Calculated properties

ωB97M-V/SMD//B3LYP-D4 with no outer waters run on aqueous [InF(H2O)5]²⁺, octahedral, singlet finished: WBO(In–F) = 0.49, min. In–O(aqua) Wiberg bond order (WBO) = 0.30, largest In–water Wiberg bond order = 0.31